Calculated properties

| crystal | space group | case | method | remark | result |
|---|---|---|---|---|---|
| zinc-blende aluminum arsenide | - | migration of the Au interstitial, path: the lowest for long-range travel, charge +1 | DFT (r2SCAN) | a rival form or path lies close; not checked against measurements | migration barrier at a hydrostatic volumetric strain of -1.5% 0.209 eV; migration barrier at a hydrostatic volumetric strain of +1.5% 0.257 eV; Em at -2% biaxial (001) in-plane strain, most favourable orientation 0.174 eV; Em at +2% biaxial (001) in-plane strain, most favourable orientation 0.224 eV; activation energy for migration in the most favorable orientation, uniaxially stressed along [110] to -1% strain 0.225 eV; activation energy for migration in the most favorable orientation, uniaxially stressed along [110] to +1% strain 0.241 eV |
| In₃AlAs₄ | P4̄3m | interstitial Mn atom (Mnᵢ), ordered alloy, chemical potentials referenced to the elemental phases | r²SCAN+rVV10 with HSE06 band edges | a lower state may be missing; not checked against measurements | ΔHf (EF = E_VBM + Eg/2) 0.43 eV; lowest-formation-energy charge state at midgap 2 e |
| amorphous In-Ga-Zn oxide (In:Ga:Zn = 1:2:1) | - | Ga atom (bonded to 4 O; 3.89 Å from the defect) at an O vacancy (charge +2; the missing O was bonded to 1 In, 1 Ga and 2 Zn; nearest metals Ga at 2.5 Å, In at 2.6 Å, Zn at 2.6 Å, Zn at 3.4 Å and Ga at 3.5 Å) | LAK on r²SCAN geometries | such values missed their lab check; a learned potential made the glass | C_Q (e²qQ/h) of ⁷¹Ga -18.1 MHz |
| sapphire (alumina) | - | vanadium substitutional on Al, charge -1, spin 3/2, about C3 symmetry, nucleus: Al with 6 O at 1.88 to 1.96 Å, 2.63 Å from the atom with the most spin | hybrid DFT (HSE06) | - | quadrupole coupling constant CQ(²⁷Al) 1.50 MHz; EFG asymmetry parameter η 0.00; spin-up minus spin-down electron count in the atom's Voronoi cell 0.006 electrons; s contribution to the site's PAW-sphere spin magnetisation -0.001 electrons; d contribution to the site's PAW-sphere spin magnetisation 0.002 electrons |
| amorphous Ga-Zn-O with Ga:Zn = 5:1 | - | O atom (bonded to 3 Ga; 3.89 Å from the defect) at interstitial H (charge -1; as a hydroxyl; nearest metals Ga at 2.4 Å, Ga at 2.6 Å, Ga at 2.7 Å, Zn at 3.0 Å and Ga at 3.2 Å) | LAK on r²SCAN geometries | such values missed their lab check; a learned potential made the glass; metals trap two of the electrons | NQCC C_Q for ¹⁷O 4.45 MHz |
| Cu₂O(111) (clean surface) | - | O atom (bonded to C; one of 5 alike) of intact adsorbed Mo(CO)6, coverage = 0.81/nm2 | PBEsol ΔSCF on r²SCAN+rVV10 geometries | its lab check passed, but had no case like this; another termination may be more stable; the surface is metastable, as it has a lower form; partly dissociated, with a bond stretched by over 18%; includes a rearrangement of the slab; a bond of the surface opens; less sure, as electrons probably drifted into a level that the hole pulls down | O 1s core-level binding energy (CLBE, from the surface's pre-adsorption vacuum level, aligned to one measured peak) 538.33 eV; oxygen 1s core-electron binding energy shift (ΔCEBE) from the same level in the substrate 2.32 eV |
| As₂Se₃ with an amorphous structure | - | reaction Se-Se + H2O → Se-OH + H-Se of one molecule with one Se-Se bond, at one 2.46 Å bond picked for a low transition state, with the attacked Se bonded to 1 As and 1 Se, and the leaving Se to 1 As and 1 Se at an angle of 80° to the bond, with the molecule beside it, before it reacts | r²SCAN+rVV10 | a learned potential made the glass | Bader charge on the attacked Se atom -0.11 e; AIM charge on the departing selenium atom -0.25 e; partial charge (Bader) on the molecule's O -1.25 e; transferred-H Bader charge 0.60 e |
| SrO-terminated tetragonal SrTiO₃(001), hydroxylated and reconstructed, with bridging OH (two Sr each) and lattice OH, plus 6.6 adsorbed HCl per nm² | - | reaction HCl(g) → HCl(surface, split or whole), 1.21 nm² surface cell | HSE06//r²SCAN+rVV10 | not checked against measurements; a rebuilt layer, which a real surface needn't reach | average reaction energy from zero to this coverage -1.56 eV; mean ΔE_rxn from 5.0 nm⁻² up to this coverage -1.44 eV |
| substitutional Sc at the Co site 3.0 Å below the Co/Si-terminated CoSi(100) surface | - | - | rev-vdW-DF2 | this method missed its lab check on pure metals; the clean slab may be magnetic | formation energy of substitutional Sc on the Co site, referenced to solid Sc and ferromagnetic solid Co 1.17 eV |
| β-Si3N4(0001) with 6.0 NH2 and 6.0 NH per nm² | - | Si atom (in Cl4Si2; bonded to Cl and Si, and to N of the surface) of the adsorbed product of the step N-Si(SiCl3)Cl2* + H → N-Si(SiCl3)Cl* + HCl (earlier: Si2Cl6 binds at N-H and loses Cl as HCl; SiCl3 = trichlorosilyl), coverage 0.67 per nm² | PBEsol ΔSCF on r²SCAN+rVV10 geometries | its lab check passed, but had no case like this; the product may have lower forms; less sure, as electrons probably drifted into a level that the hole pulls down | Si 2p3/2 core-level binding energy (CLBE, from the surface's pre-adsorption vacuum level, aligned to one measured peak) 105.30 eV; silicon 2p3/2 core-electron binding energy shift (ΔCEBE) from the same level in the substrate 0.75 eV |
| ZrO₂ (polar orthorhombic, No. 29) doped with Nb on 6.25% of cation sites and N on 3.12% of anion sites | - | no applied stress, Zr₃₀Nb₂O₆₂N₂ quasirandom supercell (one configuration), homogeneous reversal via polar-spacer layer interchange | HSE06 on r²SCAN+rVV10 geometries | the band's highest image may be no saddle; another path to the same state is lower | calculated band-gap energy (at the transition state) 4.85 eV |
| 4H-silicon carbide | P6₃mc | F–Cl defect pair (Fᵢ–Cl_{C}), 4H polytype, charge -1, spin 1/2, on the hexagonal site of C, about C1 symmetry, nucleus: C with 4 Si at 1.88 to 1.90 Å, 4.4 Å from the atom with the most spin | DD-PBE0 on HSE06 geometries | - | ¹³C isotropic hyperfine parameter a_iso 18.9 MHz; dipolar ¹³C hyperfine coupling constant T (A∥ = a_iso + 2T) 1.68 MHz; spin-up minus spin-down electron count in the atom's Voronoi cell 0.016 electrons |
| O vacancy with added H near the amorphous HfO₂/amorphous SiO₂ interface (model 2) | - | at a depth of 1.0 Å in amorphous HfO₂ from interface 1 | DFT (r2SCAN) | one site in one model; a metastable level in HSE06; the passivant doesn't stay bonded at the defect; a nearby site is lower; a lower state of another sort isn't counted; its depth differs with its charge; the same calculation in HSE06 missed its lab check | trap energy ET − EV for the +3/+2 transition, with respect to the a-HfO₂ valence band 3.08 eV |
| bare (111)-oriented Ir | - | band of the bend of CH bonded to two C, Ir and Pt (mixed with the rock of CH2 bonded to C and Ir; the 5th highest in wavenumber of 5 such; 3 modes per cell) at the reacting site after the step Pt(MeCp)Me3 → C9H15Pt* + H* (Pt(MeCp)Me3 dissociates at a C-H bond of the ring's methyl), cell area 1.0 nm² | rev-vdW-DF2 | such values missed their lab check in r2SCAN+rVV10; the product may have lower forms | intensity-weighted mean harmonic frequency 784 cm⁻¹ |
| luzonite Ga₃AlAs₄ | - | Rh substitutional on Al (RhAl), atomically ordered alloy | hybrid DFT (HSE06) | less sure for a partly filled d or f shell; a charge may not be stable; a lower state may be missing | trap level Et − Ev (+2/+1) 0.08 eV; trap depth Ec − Et (+2/+1) 1.60 eV |
| the gas-phase ligand exchange Co(acac)2 + Si2H6 → CoH(acac) + CH3C(O)CHC(CH3)OSiH2SiH3 | - | acac: acetylacetonate | transition-state theory with Eckart tunneling on PW6B95-D3(BJ)//ωB97X-D3(BJ) | not checked against measurements | common logarithm of the high-pressure limiting rate coefficient in cm³ molecule⁻¹ s⁻¹ at 100 °C -29.3; common logarithm of the high-pressure limiting rate coefficient in cm³ molecule⁻¹ s⁻¹ at 200 °C -24.6; common logarithm of the high-pressure limiting rate coefficient in cm³ molecule⁻¹ s⁻¹ at 300 °C -21.7; common logarithm of the high-pressure limiting rate coefficient in cm³ molecule⁻¹ s⁻¹ at 400 °C -20.4 |
| the reaction SiH2OCH(CH3)2* → CH3CH(CH3)O* + SiH2* on Si/Ti-terminated Ti5Si3(0001) | - | - | RPBE//rev-vdW-DF2 | the program warned about an electronic state; the barrier may be too low, as DFT didn't follow the whole path | transition-state energy relative to the adsorbed reactant 0.41 eV |
| amorphous HfF4 | - | reaction Hf(OCH3)2* + F* + CH3OH(g) → Hf(OCH3)3* + HF(g) at a top Hf atom (originally bonded to 6 F), 1.39 nm² cell | rev-vdW-DF2//r²SCAN+rVV10 | not checked against measurements; one site of one small amorphous model | ligand uptake energy (negative = exothermic) 0.27 eV |
| reaction Ni(iPr-amd)2* → Ni(CH3CH(CH3)NC(CH2)NCH(CH3)CH3)(iPr-amd)* + H* on Ni/Si-terminated NiSi(111) precovered with 3.9 Cl per nm² | - | 1.54 nm² cell, iPr-amd: N,N'-diisopropylacetamidinate | RPBE//rev-vdW-DF2 | the saddle has no imaginary mode on a rigid slab; the surface itself rearranges; the layer rearranges into a higher form than its reference, and a lower one may exist; the search may have missed a lower arrangement of the layer | apparent activation barrier, referenced to the gas-phase reactant 3.64 eV |
| zinc-blende indium phosphide | F4̄3m | interstitial N atom (Nᵢ) | r²SCAN+rVV10 with HSE06 band edges | a lower state may be missing; a charge may not be stable | most positive stable charge state 2 e |
| Cr at the Cu(111)/TaN(0001) coincidence interface with N-terminated WC-type TaN | - | one solute atom per 0.66 nm², with TaN strained -0.6% and -0.6% to fit a 4:3 surface-cell match at 30° rotation | RPBE | not checked against measurements; an idealized interface, with no sites tried inside the TaN; the two sides sheared, so it depends on the coverage | segregation energy at the most stable site, relative to a substitutional site in bulk Cu (negative = favorable segregation) -1.41 eV |
| monoclinic HfO2 | P21/c | F on O's site next to Sr on Hf's site, charge -1, on the O site with 3 Hf at 2.04 to 2.14 Å, atom: Sr with 6 O at 2.27 to 2.44 Å and 1 F at 2.30 Å, part of the defect | r²SCAN ΔSCF | such values missed their lab check, which had only other elements | ΔEB(Sr 3d) relative to Sr_Hf (q = -2) 0.53 eV; initial-state term of ΔEB(Sr 3d) (reference: Sr on the Hf site, defect charge -2) 0.48 eV; core-hole screening contribution to the Sr 3d binding-energy shift with respect to substitutional Sr_Hf with charge -2 0.05 eV |
| amorphous In-Ga-Zn oxide (In:Ga:Zn = 1:4:1) | - | O atom (bonded to 3 Ga and 1 Zn; to 2 Ga and 1 Zn without the defect; 2.30 Å from the defect) at an O vacancy holding one H (charge -1; as H on metal; the missing O was bonded to 1 In and 2 Ga; nearest metals In at 1.8 Å, Ga at 1.8 Å, Ga at 2.4 Å, Ga at 3.2 Å and Ga at 3.3 Å) | DFT (r2SCAN) | not checked against measurements; a learned potential made the glass; metals trap two of the electrons, and in HSE06 such forms are almost never as stable as charge +1; without the cell's charged background, about 0.2 eV higher per unit of positive charge; with the core hole its sign may differ | initial-state O 1s core-level binding energy shift relative to the O average in the defect-free film -0.04 eV; initial-state O 1s core-level binding energy shift relative to the same atom in the defect-free structure -0.36 eV |
| homogeneous gas-phase protolytic reaction between Sn(NH₂)₃Cl and NH₃ producing Sn(NH₂)₄ and HCl | - | - | collision-limit rate theory on ωB97M-V//ωB97X-D3(BJ) | this method missed its lab check on rates; no saddle was found, and the real rate may be far lower | decadic logarithm of an upper limit on the probability that a collision results in reaction at 100 °C in the high-pressure limit -13.8; decadic logarithm of an upper limit on the probability that a collision results in reaction at 200 °C in the high-pressure limit -11.0; decadic logarithm of an upper limit on the probability that a collision results in reaction at 300 °C in the high-pressure limit -9.2; decadic logarithm of an upper limit on the probability that a collision results in reaction at 400 °C in the high-pressure limit -7.8 |